Crystal	Symmetry	System	Method	Remark	Result
GaCu3La2Ge4	#115	neutral antisite copper on the germanium sublattice (Cu_Ge) (site 1 of 3), 30-atom simulation cell	r2SCAN	-	density of states within about 0.4 eV of the Fermi level 0.288 states/eV per atom
L12 TiPt3	Pm-3m	Y substituting for Ti, 1 in 8	WC	-	density of states within about 0.4 eV of the Fermi level 0.536 states/eV per atom
BaSr2Cu	R3m	neutral Cu vacancy, 28-atom cell	r²SCAN+rVV10	-	density of states within about 0.4 eV of the Fermi level 1.027 states/eV per atom
AlRh4	#87	-	r2SCAN	-	density of states within about 0.4 eV of the Fermi level 0.906 states/eV per atom
Ir2VTiSc	#119	-	PBEsol	doubtful: it relaxed to a cell whose proportions differ from the given one's by over 8%	density of states within about 0.4 eV of the Fermi level 0.814 states/eV per atom; shear modulus (Hill average) 42.24 GPa; Young's modulus (Hill average) 117.4 GPa; Poisson's ratio (Hill average) 0.390; longitudinal speed of sound in a polycrystal 4.824 km/s; transverse speed of sound in a polycrystal 2.049 km/s
Y2Zr2N3	P-1	-	r2SCAN	-	density of states within about 0.4 eV of the Fermi level 0.367 states/eV per atom
TaHf4SSe9	#1	neutral selenium vacancy (V_Se) (site 8 of 9), 30-atom simulation cell	r²SCAN+D3(BJ)	-	density of states within about 0.4 eV of the Fermi level 0.157 states/eV per atom
PdTiZr2Te8	#6	-	optB88-vdW	-	density of states within about 0.4 eV of the Fermi level 0.484 states/eV per atom